Simulation summary

| Compound | Symmetry | Case | Method | Remark | Result | measured |
|---|---|---|---|---|---|---|
| Ga2Cu3Ni3 | Pmmm | - | r2SCAN+SOC | - | electronic density of states near the Fermi level (within about 0.2 eV) 0.333 states/eV per atom | - |
| Hf2IrPtCu2Al2 | P-4m2 | on the lattice of Ti2IrPtCu2Al2 | DFT (r2SCAN) | - | electronic density of states near the Fermi level (within about 0.2 eV) 0.449 states/eV per atom | - |
| Hg2PdTa | P4/mmm | on the lattice of ZrPdHg2 | TPSS | - | electronic density of states near the Fermi level (within about 0.2 eV) 1.080 states/eV per atom | - |
| YSc2Si4 | Immm | - | OFR2 | - | electronic density of states near the Fermi level (within about 0.2 eV) 0.318 states/eV per atom | - |
| ZrHfSTeSe2 | Pm | -2.25% biaxial strain in the (100) plane | DFT (LDA) | - | electronic density of states near the Fermi level (within about 0.2 eV) 0.168 states/eV per atom | - |
| Gd3Si2 | P4/mbm | - | PBEsol+SOC | - | electronic density of states near the Fermi level (within about 0.2 eV) 0.853 states/eV per atom; maximum local spin moment 6.924 Bohr magnetons; maximum on-site orbital magnetic moment (absolute value) 0.029 Bohr magnetons | - |
| Ni2TaMg | P4/mmm | - | DFT (PBEsol) | - | electronic density of states near the Fermi level (within about 0.2 eV) 0.575 states/eV per atom; Fermi velocity averaged over the Fermi surface 3.843 10⁵ m/s; polycrystalline shear modulus in the Voigt-Reuss-Hill approximation 53.76 GPa; VRH-averaged elastic modulus E 139.6 GPa; elastic constant C11 181.7 GPa; elastic constant C12 112.1 GPa | - |
| Mo3Zr | Fm-3m | - | DFT (PBEsol) | - | electronic density of states near the Fermi level (within about 0.2 eV) 0.782 states/eV per atom; Fermi velocity averaged over the Fermi surface 6.281 10⁵ m/s; polycrystalline shear modulus in the Voigt-Reuss-Hill approximation 75.08 GPa; VRH-averaged elastic modulus E 202.3 GPa; elastic constant C11 373.1 GPa; elastic constant C12 144.2 GPa | - |
| Al5Co2Mn | I4/mmm | - | SOGGA | - | electronic density of states near the Fermi level (within about 0.2 eV) 0.417 states/eV per atom; DOS spin polarization near EF 37.41 %; maximum local spin moment 2.130 Bohr magnetons; magneto-crystalline anisotropy energy per atom (positive values indicate an easy axis) 0.002 meV/atom; MAE density (easy axis if positive) 0.025 MJ/m³; orbital moment of the most magnetic element 0.010 Bohr magnetons | - |
| NbRb2Br2I4 | C2/m | - | vdW-DF-cx | - | electronic density of states near the Fermi level (within about 0.2 eV) 0.983 states/eV per atom | - |
| Cu3PtAg4 | C2/m | - | vdW-DF-cx | - | electronic density of states near the Fermi level (within about 0.2 eV) 0.260 states/eV per atom | - |
| WTiN | P4/nmm | - | PBEsol+SOC | - | electronic density of states near the Fermi level (within about 0.2 eV) 0.640 states/eV per atom | - |
| Ta5Ru | Cmmm | - | DFT (PBEsol) | - | electronic density of states near the Fermi level (within about 0.2 eV) 0.790 states/eV per atom | - |
| Mg6Rh2Pt | P-3m1 | -2% biaxial strain in the (0001) plane | WC+SOC | - | electronic density of states near the Fermi level (within about 0.2 eV) 0.287 states/eV per atom | - |
| VSTe | R-3m | - | r2SCAN+rVV10 | - | electronic density of states near the Fermi level (within about 0.2 eV) 0.581 states/eV per atom; DOS spin polarization near EF 74.84 %; maximum local spin moment 1.466 Bohr magnetons | - |
| FeCo | Pnma | on the lattice of TiCo | DFT (LDA) | - | electronic density of states near the Fermi level (within about 0.2 eV) 0.931 states/eV per atom; DOS spin polarization near EF -67.06 %; maximum local spin moment 2.879 Bohr magnetons | unstrained Fe0.5Co0.5 (alloy): ordered moment 2.9 μB (for Fe, neutron diffraction) |
| WVSi3C5 | P3m1 | - | DFT (PBEsol) | - | electronic density of states near the Fermi level (within about 0.2 eV) 0.325 states/eV per atom | - |
| Fr2PtF5 | P4/mmm | - | DFT (PBEsol) | - | electronic density of states near the Fermi level (within about 0.2 eV) 0.062 states/eV per atom | - |
| SnIn2Cu4Sb | Pm | - | DFT (r2SCAN) | - | electronic density of states near the Fermi level (within about 0.2 eV) 0.319 states/eV per atom | - |
| Ga2CuNiZn4 | P4/mmm | - | hybrid DFT (HSE06) | doubtful | electronic density of states near the Fermi level (within about 0.2 eV) 0.220 states/eV per atom | - |
| Pb4AlLi3La2 | P-4m2 | - | hybrid DFT (HSE06) | - | electronic density of states near the Fermi level (within about 0.2 eV) 0.096 states/eV per atom | - |
| PaAsTe | P4/nmm | - | DFT (PBEsol) | - | electronic density of states near the Fermi level (within about 0.2 eV) 1.443 states/eV per atom; polycrystalline shear modulus in the Voigt-Reuss-Hill approximation 40.98 GPa; VRH-averaged elastic modulus E 106.9 GPa; elastic constant C11 133.7 GPa; elastic constant C12 67.50 GPa; elastic constant C13 70.95 GPa | - |
| Ru3Mo2 | P3m1 | at 12 GPa | DFT (LDA) | - | electronic density of states near the Fermi level (within about 0.2 eV) 0.884 states/eV per atom | - |
| V3GeN | Cmcm | - | DFT (LDA) | - | electronic density of states near the Fermi level (within about 0.2 eV) 0.774 states/eV per atom | - |
| TaO2 | Fm-3m | - | WC | - | electronic density of states near the Fermi level (within about 0.2 eV) 1.422 states/eV per atom; Fermi velocity averaged over the Fermi surface 1.846 10⁵ m/s | - |
| gupeiite (Fe3Si) | - | -1.2% uniaxial strain along [001] | LDA (VWN) | - | electronic density of states near the Fermi level (within about 0.2 eV) 1.077 states/eV per atom; Fermi velocity averaged over the Fermi surface 1.707 10⁵ m/s; DOS spin polarization near EF 32.01 %; maximum local spin moment 2.396 Bohr magnetons | unstrained Fe3Si (D0_3 (AlFe3 type), Fm-3m): ordered moment 2.2 μB (for Fe, 0 K, C site) |
| Hg3CdS3Se | R3m | - | DFT (r2SCAN) | - | electronic density of states near the Fermi level (within about 0.2 eV) 0.412 states/eV per atom | - |
| Pd2Pt2Co | I4/mmm | at 15 GPa | DFT (LDA) | - | electronic density of states near the Fermi level (within about 0.2 eV) 1.283 states/eV per atom; DOS spin polarization near EF -7.07 %; maximum local spin moment 1.889 Bohr magnetons | - |
| La2InSi2 | C2/m | on the lattice of La2CdSi2 | DFT (PBEsol) | - | electronic density of states near the Fermi level (within about 0.2 eV) 0.480 states/eV per atom | - |
| Nb5WV4 | P4/mmm | - | DFT (PBEsol) | - | electronic density of states near the Fermi level (within about 0.2 eV) 1.584 states/eV per atom | - |
| InFeMn6O2 | Fm-3m | - | DFT (r2SCAN) | - | electronic density of states near the Fermi level (within about 0.2 eV) 0.512 states/eV per atom; DOS spin polarization near EF -41.36 %; maximum local spin moment 3.731 Bohr magnetons | - |
| Nb5Cr | Cmmm | +2% biaxial strain in the (001) plane | DFT (r2SCAN) | - | electronic density of states near the Fermi level (within about 0.2 eV) 1.225 states/eV per atom; strain energy 9.659 meV/atom; direction-averaged in-plane stress σip (positive for tension) 4.713 GPa | - |